{"formula": "amorphous In-Ga-Zn oxide (In:Ga:Zn = 10:1:1)", "case": "In atom (bonded to 6 O; 3.44 Å from the defect) at interstitial H (charge -1; as a hydroxyl; nearest metals In at 2.6 Å, Ga at 2.7 Å, In at 2.7 Å, In at 3.1 Å and Zn at 3.2 Å)", "xc": "LAK on r²SCAN geometries", "remark": "such values missed their lab check, which had only other elements; a learned potential made the glass; metals trap two of the electrons, and in HSE06 such forms are almost never as stable as charge +1; includes a lasting rearrangement of the glass", "QCC C_Q for In-115 [MHz]": 158}
{"formula": "amorphous oxide with a metal composition of In:Ga:Zn = 2:1:1", "case": "In atom (bonded to 5 O at 2.07 to 2.24 Å), pristine, quenched model 6", "xc": "r²SCAN", "remark": "such values missed their lab check, which had only other elements; a learned potential made the glass", "QCC C_Q for In-115 [MHz]": 169, "EFG tensor asymmetry": 0.45}
{"formula": "amorphous In-Ga oxide (In:Ga = 1:2)", "case": "In atom (bonded to 5 O at 2.09 to 2.17 Å), defect-free, quenched sample 2", "xc": "r²SCAN", "remark": "such values missed their lab check, which had only other elements; a learned potential made the glass", "QCC C_Q for In-115 [MHz]": 123, "EFG tensor asymmetry": 0.53}
{"formula": "a-InGaZnO₄ at a low density of 4.75 g/cm³", "case": "In atom (bonded to 5 O; 3.90 Å from the defect) at an O vacancy holding two H (charge +2; as one H on metal and a hydroxyl; the missing O was bonded to 2 In, 1 Ga and 1 Zn; nearest metals Zn at 2.0 Å, Ga at 2.1 Å, In at 2.6 Å, In at 2.7 Å and Ga at 3.3 Å)", "xc": "LAK on r²SCAN geometries", "remark": "such values missed their lab check, which had only other elements; a learned potential made the glass; the sign means little, as η is near 1", "QCC C_Q for In-115 [MHz]": -174}
{"formula": "amorphous oxide with a metal composition of In:Ga:Zn = 2:2:1", "case": "In atom (with a share of the trapped electrons; neighbours O at 2.21, 2.24, 2.30, 2.47 and 2.63 Å; nearest metal Zn at 2.73 Å; 3.31 Å from the defect) at interstitial H (charge -1; as a hydroxyl; nearest metals Ga at 2.3 Å, Ga at 2.8 Å, In at 2.9 Å, Zn at 2.9 Å and In at 3.3 Å)", "xc": "HSE06 on r²SCAN geometries", "remark": "such values missed their lab check, which had only other elements; a learned potential made the glass; metals trap two of the electrons, and in HSE06 such forms are almost never as stable as charge +1; includes a lasting rearrangement of the glass", "QCC C_Q for In-115 [MHz]": -340, "EFG tensor asymmetry": 0.28}
{"formula": "amorphous In₂O₃ (a-In₂O₃)", "case": "In atom (bonded to 6 O at 2.07 to 2.42 Å), pristine, quenched model 4", "xc": "r²SCAN with semicore states", "remark": "such values missed their lab check, which had only other elements; a learned potential made the glass", "QCC C_Q for In-115 [MHz]": 138}
{"formula": "amorphous oxide with a metal composition of In:Ga:Zn = 4:1:1", "case": "In atom (bonded to 5 O; 2.63 Å from the defect) at interstitial H (charge +1; as a hydroxyl; nearest metals Zn at 2.5 Å, In at 2.6 Å, Ga at 2.6 Å, In at 2.7 Å and In at 3.0 Å)", "xc": "LAK on r²SCAN geometries", "remark": "such values missed their lab check, which had only other elements; a learned potential made the glass", "QCC C_Q for In-115 [MHz]": 193}
{"formula": "amorphous oxide with a metal composition of In:Ga:Zn = 5:1:3", "case": "In atom (bonded to 5 O; to 6 O without the defect; 3.66 Å from the defect) at interstitial H (charge -1; as H on metal; nearest metals In at 1.8 Å, Ga at 2.0 Å, Ga at 2.6 Å, Zn at 2.8 Å and In at 3.4 Å)", "xc": "HSE06 on r²SCAN geometries", "remark": "such values missed their lab check, which had only other elements; a learned potential made the glass; usually not the lowest form at this charge; the sign means little, as η is near 1", "QCC C_Q for In-115 [MHz]": -176}
{"formula": "non-crystalline In-Zn oxide of metal composition In:Zn = 1:1", "case": "In atom (bonded to 6 O at 2.12 to 2.37 Å), pristine, quenched model 2", "xc": "LAK on r²SCAN geometries", "remark": "such values missed their lab check, which had only other elements; a learned potential made the glass", "QCC C_Q for In-115 [MHz]": -157}
{"formula": "amorphous oxide with a metal composition of In:Ga:Zn = 3:1:2", "case": "In atom (bonded to 5 O; to 6 O without the defect; 3.21 Å from the defect) at interstitial H (charge -1; as a hydroxyl; nearest metals In at 2.3 Å, In at 2.4 Å, In at 2.4 Å, In at 2.8 Å and In at 2.9 Å)", "xc": "r²SCAN", "remark": "such values missed their lab check, which had only other elements; a learned potential made the glass; it may ionize in a larger cell; metals trap two of the electrons, and in HSE06 such forms are almost never as stable as charge +1; the sign means little, as η is near 1", "QCC C_Q for In-115 [MHz]": 162, "EFG tensor asymmetry": 0.99}
{"formula": "amorphous oxide with a metal composition of In:Ga:Zn = 2:1:2", "case": "In atom (bonded to 5 O; 3.90 Å from the defect) at an O vacancy (charge 0; the missing O was bonded to 1 In, 1 Ga and 2 Zn; nearest metals Zn at 1.5 Å, Ga at 1.7 Å, In at 1.9 Å, Zn at 2.6 Å and Zn at 3.6 Å)", "xc": "HSE06 on r²SCAN geometries", "remark": "such values missed their lab check, which had only other elements; a learned potential made the glass; the sign means little, as η is near 1", "QCC C_Q for In-115 [MHz]": 165}
{"formula": "non-crystalline In-Zn oxide of metal composition In:Zn = 2:1", "case": "In atom (bonded to 5 O; 2.68 Å from the defect) at an O vacancy holding two H (charge +2; as one H on metal and a hydroxyl; the missing O was bonded to 4 In; nearest metals In at 2.1 Å, In at 2.2 Å, In at 2.7 Å, In at 3.1 Å and In at 3.5 Å)", "xc": "r²SCAN", "remark": "such values missed their lab check, which had only other elements; a learned potential made the glass", "QCC C_Q for In-115 [MHz]": 251, "EFG tensor asymmetry": 0.84}
{"formula": "amorphous oxide with a metal composition of In:Ga:Zn = 1:1:4", "case": "In atom (bonded to 5 O and 1 H; to 5 O without the defect; 2.04 Å from the defect) at interstitial H (charge -1; as H on metal; nearest metals Zn at 1.7 Å, In at 2.0 Å, Zn at 2.4 Å, Zn at 3.1 Å and Ga at 3.3 Å)", "xc": "HSE06 on r²SCAN geometries", "remark": "such values missed their lab check, which had only other elements; a learned potential made the glass; usually not the lowest form at this charge; the sign means little, as η is near 1", "QCC C_Q for In-115 [MHz]": 137}
{"formula": "amorphous In-Zn oxide (In:Zn = 1:2)", "case": "In atom (bonded to 6 O at 2.10 to 2.26 Å), defect-free, quenched sample 1", "xc": "r²SCAN with semicore states", "remark": "such values missed their lab check, which had only other elements; a learned potential made the glass", "QCC C_Q for In-115 [MHz]": -179}
{"formula": "amorphous In-Ga-Zn oxide (In:Ga:Zn = 3:1:1)", "case": "In atom (bonded to 5 O at 2.06 to 2.24 Å), defect-free, quenched sample 1", "xc": "LAK on r²SCAN geometries", "remark": "such values missed their lab check, which had only other elements; a learned potential made the glass", "QCC C_Q for In-115 [MHz]": 112}
{"formula": "amorphous oxide with a metal composition of In:Ga:Zn = 1:1:2", "case": "In atom (bonded to 5 O at 2.07 to 2.24 Å), pristine, quenched model 3", "xc": "LAK on r²SCAN geometries", "remark": "such values missed their lab check, which had only other elements; a learned potential made the glass", "QCC C_Q for In-115 [MHz]": -215}
{"formula": "amorphous oxide with a metal composition of In:Ga:Zn = 1:3:2", "case": "In atom (bonded to 6 O at 2.09 to 2.26 Å), pristine, quenched model 4", "xc": "r²SCAN", "remark": "such values missed their lab check, which had only other elements; a learned potential made the glass", "QCC C_Q for In-115 [MHz]": -140, "EFG tensor asymmetry": 0.52}
{"formula": "amorphous In-Ga-Zn oxide (In:Ga:Zn = 5:1:6)", "case": "In atom (with a share of the trapped electrons; neighbours O at 2.10, 2.23, 2.31 and 2.47 Å; nearest metal Zn at 2.65 Å; 2.6 Å from the defect) at interstitial H (charge -1; as a hydroxyl; nearest metals Zn at 2.5 Å, In at 2.6 Å, In at 2.6 Å, Ga at 2.7 Å and Zn at 2.9 Å)", "xc": "LAK on r²SCAN geometries", "remark": "such values missed their lab check, which had only other elements; a learned potential made the glass; it may ionize in a larger cell; metals trap two of the electrons, and in HSE06 such forms are almost never as stable as charge +1", "QCC C_Q for In-115 [MHz]": -392, "EFG tensor asymmetry": 0.30}
{"formula": "amorphous In-Ga oxide (In:Ga = 1:1)", "case": "In atom (bonded to 5 O at 2.03 to 2.31 Å), defect-free, quenched sample 4", "xc": "HSE06 on r²SCAN geometries", "remark": "such values missed their lab check, which had only other elements; a learned potential made the glass", "QCC C_Q for In-115 [MHz]": -385}
{"formula": "amorphous oxide with a metal composition of In:Ga:Zn = 1:3:6", "case": "In atom (bonded to 5 O; 3.98 Å from the defect) at an O vacancy (charge +2; the missing O was bonded to 4 Zn; nearest metals Zn at 2.2 Å, Zn at 2.3 Å, Zn at 2.5 Å, Zn at 2.6 Å and Zn at 2.7 Å)", "xc": "LAK on r²SCAN geometries", "remark": "such values missed their lab check, which had only other elements; a learned potential made the glass", "QCC C_Q for In-115 [MHz]": -264}
{"formula": "non-crystalline In-Ga oxide of metal composition In:Ga = 3:1", "case": "In atom (bonded to 6 O; 3.75 Å from the defect) at an O vacancy holding two H (charge 0; as two H on metals; the missing O was bonded to 2 In and 2 Ga; nearest metals Ga at 2.1 Å, In at 2.1 Å, Ga at 2.2 Å, In at 2.5 Å and Ga at 3.3 Å)", "xc": "HSE06 on r²SCAN geometries", "remark": "such values missed their lab check, which had only other elements; a learned potential made the glass", "QCC C_Q for In-115 [MHz]": -258}